P₄Se₅ (No. 4) by r²SCAN+rVV10 -> ΔHf -0.03 eV per atom